Simulation summary

trigonal Hg2Zn4S3Te3 (space group P3m1, trigonal) by DFT-r2SCAN (remark: without LO-TO splitting) -> highest phonon wavenumber at q = 0 (without LO–TO splitting) 321 cm-1
VMn2 (space group I4/mmm) by DFT-PBEsol -> K0 275 GPa
rhombohedral PtIr2Si4 (space group R-3m, rhombohedral), 3 GPa by DFT-r2SCAN (remark: without LO-TO splitting) -> highest phonon wavenumber at q = 0 (without LO–TO splitting) 399 cm-1
monoclinic MoW3 (space group P2/m, monoclinic), lattice parameters set to TiW3 values by rMS-RPBEl -> electronic density of states near the Fermi level (within about 0.2 eV) 0.468 states/eV per atom, mean Fermi velocity ⟨vF⟩ 7.607 10⁵ m/s
rhombohedral Ba3Sb2O8 (space group R-3m, rhombohedral), +2.4% equibiaxial strain in (0001) by DFT-r2SCAN -> strain energy Es 6.244 meV per atom, average in-plane stress (tensile positive) 2.281 GPa
orthorhombic NbSi3CGe3 (space group Amm2, orthorhombic) by DFT-HSE06 -> electronic density of states near the Fermi level (within about 0.2 eV) 0.309 states/eV per atom
orthorhombic Y3Sc2GaN6 (space group Cmmm, orthorhombic) by TPSS (remark: doubtful: it includes the strain energy of another functional's geometry) -> E_f -1.46 eV atom⁻¹
cubic Sr2HfAlO6 (space group Fm-3m, cubic) by DFT-PBEsol -> K0 165 GPa